Simulation summary

PtAl4Si (P4/mmm), neutral Pt-on-Al antisite, 24-atom cell, from the pure elements; SCAN+rVV10 (remark: doubtful: it includes the strain energy of another functional's geometry); defect formation energy: -0.70 eV
CaAu6Ge2 (P4/mmm), neutral Ca interstitial, 36-atom cell, from the pure elements; r2SCAN+rVV10; defect formation energy: 0.01 eV
Hf3GeO8 (P2/m), neutral O interstitial, 24-atom cell, from the pure elements; r2SCAN+rVV10 (remark: doubtful: it includes the strain energy of another functional's geometry); defect formation energy: 1.11 eV
Hf6ZnGa2 (P-62m), neutral Hf-on-Ga antisite, 27-atom cell, from the pure elements; PET-OMat-S (machine-learned potential) (remark: doubtful: it relaxed to a cell whose proportions differ from the given one's by over 8%); defect formation energy: 1.77 eV
YAg5 (F-43m), neutral Ag-on-Y antisite, 24-atom cell, Ag-rich; LDA (remark: doubtful: it includes the strain energy of another functional's geometry); defect formation energy: 1.74 eV
BeHg6Te7 (R3), neutral missing Te atom (site 3 of 3), 28-atom cell, from the pure elements; PBEsol; defect formation energy: 1.47 eV
Zr3TiAs4 (P3m1), neutral missing Ti atom, 32-atom cell, from the pure elements; HSE06 (remark: doubtful: it includes the strain energy of another functional's geometry); defect formation energy: 2.43 eV
TaNbW2S8 (P3m1), neutral missing W atom (site 1 of 2), 36-atom cell, from the pure elements; HSE06 (remark: doubtful: it includes the strain energy of another functional's geometry); defect formation energy: 6.13 eV